DFT results

## Si(SH) + Cl⁻ channel of DEA to gaseous SiCl(SH)
ωB97M-V//ωB97X-D3(BJ) results
remark: not checked against measurements
thermodynamic threshold energy at 0 K: 0.85 eV

## gas-phase dissociative ionization e⁻ + InH(OMe)2 → InH(OMe) + OCH3⁺ (rearranged) + 2 e⁻
B2GP-PLYP-D3(BJ)//ωB97X-D3(BJ) results
remark: not checked against measurements
thermodynamic threshold energy at 0 K: 10.31 eV

## NCO + H⁻ channel of DEA to gaseous HNCO, parent molecule: isocyanic acid
ωB97M-V//ωB97X-D3(BJ) results
remark: not checked against measurements
thermodynamic threshold energy at 0 K: 3.94 eV

## gas-phase DEA channel SiCl(NH₂)₃ + e⁻ → SiCl(NH₂)₂ + NH₂⁻
ωB97M-V//ωB97X-D3(BJ) results
remark: not checked against measurements
thermodynamic threshold energy at 0 K: 4.17 eV

## gas-phase ion-pair formation e⁻ + SiCl(NMe2)3 → SiCl(NMe2)2⁺ + NMe2⁻ + e⁻
r²SCAN-D4//ωB97X-D3(BJ) results
remark: not checked against measurements
thermodynamic threshold energy at 0 K: 9.30 eV

## the gas-phase dissociative ionization e⁻ + Te(CF3) → Te + CF3⁺ + 2 e⁻
r²SCAN-D4//ωB97X-D3(BJ) results
remark: not checked against measurements
thermodynamic threshold energy at 0 K: 11.19 eV

## gas-phase dissociative ionization e⁻ + WCl5(OiPr) → WCl4(OiPr) + Cl⁺ + 2 e⁻
r²SCAN-D4//ωB97X-D3(BJ) results
remark: not checked against measurements
thermodynamic threshold energy at 0 K: 15.67 eV

## the gas-phase dissociative electron attachment e⁻ + CHF2CN → CHFCN + F⁻, parent molecule: difluoroacetonitrile
ωB97M-V//ωB97X-D3(BJ) results
remark: not checked against measurements
thermodynamic threshold energy at 0 K: 1.21 eV

## gas-phase dissociative electron attachment e⁻ + TaCl2(OEt) → TaCl2⁻ + OEt
PBE0-D3(BJ)//ωB97X-D3(BJ) results
remark: not checked against measurements; a ground state's spin is unsure; a structure keeps a stray imaginary mode
thermodynamic threshold energy at 0 K: 3.49 eV

## gas-phase dissociative electron attachment e⁻ + Et2O → CH3CHOCH2CH3⁻ + H, parent molecule: diethyl ether
ωB97M-V//ωB97X-D3(BJ) results
remark: not checked against measurements
thermodynamic threshold energy at 0 K: 4.19 eV

## the gas-phase dissociative ionization e⁻ + BCl(AsH3) → B(AsH3)⁺ + Cl + 2 e⁻
ωB97M-V//ωB97X-D3(BJ) results
remark: not checked against measurements; the neutral has a lower form
thermodynamic threshold energy at 0 K: 11.81 eV

## gas-phase negative ion formation via e⁻ + CHClBrI → CClBrI⁻ + H
B2GP-PLYP-D3(BJ)//ωB97X-D3(BJ) results
remark: not checked against measurements
thermodynamic threshold energy at 0 K: 1.63 eV

## the gas-phase ion-pair formation e⁻ + ClNO → NO⁺ + Cl⁻ + e⁻
r²SCAN-D4//ωB97X-D3(BJ) results
remark: not checked against measurements
thermodynamic threshold energy at 0 K: 7.92 eV

## gas-phase dissociative ionization e⁻ + In(MeCp)Me2 → In(MeCp)Me⁺ + CH3 + 2 e⁻
PBE0-D3(BJ)//ωB97X-D3(BJ) results
remark: not checked against measurements
thermodynamic threshold energy at 0 K: 8.16 eV

## process ReO₂Cl₂(g) + e⁻ → ReO₂Cl(g) + Cl⁺(g) + 2e⁻
ωB97M-V//ωB97X-D3(BJ) results
remark: not checked against measurements
thermodynamic threshold energy at 0 K: 16.13 eV

## gas-phase negative ion formation via e⁻ + MnBr(CO)₂ → Mn(CO)₂⁻ + Br
PBE0-D3(BJ)//ωB97X-D3(BJ) results
remark: not checked against measurements; a ground state's spin is unsure
thermodynamic threshold energy at 0 K: 2.86 eV